Simulation summary

At the PET-MAD-S 1.6 (machine-learned potential) level, K2PbSeTe (P21/m) (remark: without LO-TO splitting) shows a top optical phonon of 192 cm⁻¹. According to MACE-MPA-0 (machine-learned potential), CaCuAs (P-62m) (remark: without LO-TO splitting) has a top optical phonon of 262 cm⁻¹. At the PET-MAD-S 1.6 (machine-learned potential) level, GaB2As2Sb (Imm2) (remark: without LO-TO splitting) shows a top optical phonon of 628 cm⁻¹. According to GGA-PBEsol, AlGa₂Pd₂ (P3̄m1, #164) (remark: without LO-TO splitting) has a top optical phonon of 311 cm⁻¹. At the GGA-PBEsol level, Ti3Pd2 (P4/mmm) (remark: without LO-TO splitting) shows a top optical phonon of 270 cm⁻¹. At the GGA-PBEsol level, HfWS4 (P21) (remark: without LO-TO splitting) shows a top optical phonon of 400 cm⁻¹. At the PET-OMat-S (machine-learned potential) level, WSiC₂ (R3m, #160) (remark: without LO-TO splitting) shows a top optical phonon of 760 cm⁻¹. According to SevenNet-l3i5 (machine-learned potential), V5WRu4 (P4/mmm) (remark: without LO-TO splitting) has a top optical phonon of 296 cm⁻¹. At the GGA-PBEsol level, ordered PbS₀.₆Se₀.₄ (C2/m, #12) (remark: without LO-TO splitting) shows a top optical phonon of 203 cm⁻¹. At the PET-OMAD-S (machine-learned potential) level, ScSbTe (Pnma, #62) (remark: without LO-TO splitting) shows a top optical phonon of 232 cm⁻¹. According to MACE-MPA-0 (machine-learned potential), ordered FeGa₀.₂Al₀.₈ (P4/mmm, #123) (remark: without LO-TO splitting) has a top optical phonon of 296 cm⁻¹. According to SevenNet-l3i5 (machine-learned potential), ScHfTi2Sb2 (I4mm) (remark: without LO-TO splitting) has a top optical phonon of 225 cm⁻¹. At the GGA-PBEsol level, Sn₂Pt₄YCa (P6̄m2, #187) (remark: without LO-TO splitting) shows a top optical phonon of 227 cm⁻¹. At the PET-MAD-S 1.6+D3(BJ) (machine-learned potential) level, MgHg4Se5 (I-4m2) (remark: without LO-TO splitting) shows a top optical phonon of 290 cm⁻¹. According to MACE-MPA-0 (machine-learned potential), IrBaCsH₆ (F4̄3m, #216) (remark: without LO-TO splitting) has a top optical phonon of 1953 cm⁻¹. According to r²SCAN, Mn4AlC2As (P-6m2) (remark: doubtful; without LO-TO splitting) has a top optical phonon of 580 cm⁻¹.